According to r²SCAN+rVV10, the reaction N-H* + MoO2Cl2 → N-MoO2Cl* + HCl at a full inhibitor layer of CF3COOH (bound by CF3COOH + NH2* → C2O2F3* + NH3; 3.4 per nm²) on a-Si3N4 with 4.3 NH2/nm² and 4.3 NH/nm² (1.16 nm² supercell) (remark: one patch of a glass that a learned potential made; the slab has a lower form) has a length of the reacting Mo–N bond in the transition-state structure of 2.02 Å, a length of the reacting N–H bond in the transition-state structure of 1.60 Å, a length of the reacting Mo–Cl bond in the transition-state structure of 2.91 Å and a length of the reacting H–Cl bond in the transition-state structure of 1.39 Å.